Calculations on TaGeAs (I4mm) with DFT (r2SCAN) yield a density of states within about 0.2 eV of the Fermi level of 0.389 states/eV per atom and a mean Fermi velocity of 7.467 10⁵ m/s.
Calculations on AgInTe₂ (#121) with DFT (PBEsol) yield a formation energy of -0.1 eV per atom. When AgInTe2 (I-42d) is measured, the formation enthalpy is -123 kJ/mol.
Calculations on orthorhombic CuGeO₃ (#51) (-1% biaxial strain parallel to (001)) with MACE-MPA-0+D3(BJ) (machine-learned potential) (remark: not the ground state) yield an energy relative to the unstrained cell of 1.092 meV/atom and a mean in-plane stress, positive in tension of -1.465 GPa.
Calculations on GaAlNSb (#115) with DFT (r2SCAN) yield a volume of 18 Å³ per atom.
Calculations on BaPt2Zn2 (I4/mmm) (at 3 GPa) with DFT (r2SCAN) yield a change in volume of -3.053 %.
Calculations on Y2AlGaO4S2 (I4mm) with rev-vdW-DF2 yield a hole mass (harmonic mean over directions) of 0.771 m_e and an energy of mixing from YAlO2S and YGaO2S in the P4mm structure of 2.181 meV/atom.
Calculations on Rh₂Fe₃ (#139) with DFT (r2SCAN) yield a volume of 13 Å³ per atom.
With PET-OMAD-S (machine-learned potential), we obtain for WTa₂Al (#131) (remark: doubtful: the cell is unstable against strain in DFT) a shear modulus (Hill average) of 86.28 GPa, a Young's modulus (Hill average) of 225.3 GPa, an elastic constant C11 of 349.8 GPa, an elastic constant C12 of 108.8 GPa, an elastic constant C13 of 112.0 GPa and an elastic constant C33 of 375.5 GPa.
Calculations on GaAl4Sb5 (I-4m2) with DFT (PBEsol) (remark: without LO-TO splitting) yield a highest zone-center phonon of 334 cm⁻¹.
With MACE-MPA-0 (machine-learned potential), we obtain for Li2TlAsI6 (R-3) (+2% uniaxial strain along [0001], other dimensions held) an energy relative to the unstrained cell of 0.623 meV/atom and a uniaxial stress, positive in tension of 0.259 GPa.
Calculations on Y₃CuSnS₇ (#173) (+2% biaxial strain parallel to (0001)) with DFT (PBEsol) yield a lowest optical phonon at the zone centre (negative if imaginary) of 57.71 cm⁻¹, a mean electronic relative permittivity of 8.537, a long-wavelength refractive index (mean over directions) of 2.922 and a birefringence (extraordinary less ordinary index) of -0.013.
Calculations on Rh₂AlSi₂ (#164) (in the Ni₂AlSi₂ lattice) with DFT (PBEsol) yield a lowest optical phonon at the zone centre (negative if imaginary) of 192.2 cm⁻¹.